DFT results

Within r2SCAN+rVV10, a loss peak (mostly the Si-H stretch of SiH bonded to Ge and two Si) in the infrared difference spectrum (after less before, reacting groups only, field normal to the surface, 20 cm-1 line width) of the step Si2H6(g) → Si2H5* + H* (at two bonded surface atoms (bare Ge and bare Ge)) on otherwise H-covered Si(110) (1.3 nm² cell) (remark: not checked against measurements; this method's intensities are noisy on Si and Ge, and weak ones by twofold or more; the product may have lower forms) is found to have a per-cell reduction in infrared intensity IIR, from peak height as a single-line equivalent of 10 km/mol.